rVV10 run on 3R-tungsten diselenide finished: energy relative to the trigonal prismatic (2H) structure = 1.25 meV/atom